First-principles data

BaOsRhP2 (I-4m2)
functional: BEEF-vdW
density of states within about 0.4 eV of the Fermi level: 0.389 states/eV per atom

ReTa3Se8 (Imm2), As substitutional on Se (As_Se) (site 3 of 4), 12.5% As doping
functional: rev-vdW-DF2
density of states within about 0.4 eV of the Fermi level: 0.411 states/eV per atom

orthorhombic Hf$_{4}$GaAlN$_{2}$ (hafnium gallium aluminum nitride) (Amm2, orthorhombic)
functional: DFT (PBEsol)
density of states within about 0.4 eV of the Fermi level: 0.315 states/eV per atom

TiPt6In (P4/mmm), neutral Ti vacancy, 32-atom cell
functional: DFT (PBEsol)
density of states within about 0.4 eV of the Fermi level: 0.614 states/eV per atom

V4ZnAlC2 (Amm2)
functional: optPBE-vdW
density of states within about 0.4 eV of the Fermi level: 0.607 states/eV per atom

orthorhombic Cr$_{2}$Ir$_{3}$B$_{5}$ (chromium iridium boride) (Imm2, orthorhombic), neutral Ir$_{Cr}$, 50-atom cell
functional: TASK
density of states within about 0.4 eV of the Fermi level: 0.457 states/eV per atom

ScRu3Sn2 (P-3m1), neutral Sc-on-Sn antisite (site 1 of 3), 36-atom cell
functional: HSEsol
density of states within about 0.4 eV of the Fermi level: 0.316 states/eV per atom

tetragonal PbGeTe$_{6}$ (P4/mmm, tetragonal)
functional: SG4
density of states within about 0.4 eV of the Fermi level: 0.429 states/eV per atom
energy of mixing from PbTe3 and GeTe3 in the P4/mmm structure: 15.89 meV/atom